Simulation summary

## Ga₂Nb₃O₈ (Cm)
r²SCAN results
largest site-resolved magnetic moment: 0.20 Bohr magnetons
saturation magnetization: 0.06 T
energy change from FM to the most stable non-FM ordering: 22 meV per magnetic atom

## BiCu₆O₈ (R3̄)
r²SCAN results
largest site-resolved magnetic moment: 0.53 Bohr magnetons
saturation magnetization: 0.00 T
abs((N_↑ − N_↓)/(N_↑ + N_↓)) at EF: 0.00 %
energy change from FM to the most stable non-FM ordering: -53 meV per magnetic atom

## MoSi2O6 (C2/c)
r2SCAN+U results
largest site-resolved magnetic moment: 1.09 Bohr magnetons
saturation magnetization: 0.21 T
energy change from FM to the most stable non-FM ordering: 1 meV per magnetic atom

## VPt₃ (P6₃/mmc)
r²SCAN results
largest site-resolved magnetic moment: 1.34 Bohr magnetons
saturation magnetization: 0.00 T
abs((N_↑ − N_↓)/(N_↑ + N_↓)) at EF: 0.00 %
energy change from FM to the most stable non-FM ordering: -8 meV per magnetic atom
measured: VPt3 (Cu3Au type, Pm-3m): saturation moment per atom = 0.0253 μB (atomically ordered); VPt3 (phase not stated): ordered moment = 1 μB (for V, 1.7 K, atomically ordered)

## vanadium monosulfide (Pmmn)
r²SCAN results
largest site-resolved magnetic moment: 2.34 Bohr magnetons
saturation magnetization: 0.00 T
energy change from FM to the most stable non-FM ordering: -242 meV per magnetic atom

## V₅Ni₂Rh (P4̄m2)
r²SCAN results
largest site-resolved magnetic moment: 0.80 Bohr magnetons
saturation magnetization: 0.36 T
abs((N_↑ − N_↓)/(N_↑ + N_↓)) at EF: 29 %
energy change from FM to the most stable non-FM ordering: 9 meV per magnetic atom

## Ni₃Pt₈Zn (P3̄m1)
r²SCAN results
largest site-resolved magnetic moment: 1.13 Bohr magnetons
saturation magnetization: 0.00 T
abs((N_↑ − N_↓)/(N_↑ + N_↓)) at EF: 0.00 %
energy change from FM to the most stable non-FM ordering: -29.1 meV per magnetic atom

## Ta₂W₆CoAl (Cmmm)
r²SCAN results
largest site-resolved magnetic moment: 1.00 Bohr magnetons
saturation magnetization: 0.00 T
abs((N_↑ − N_↓)/(N_↑ + N_↓)) at EF: 0.00 %
energy change from FM to the most stable non-FM ordering: -29 meV per magnetic atom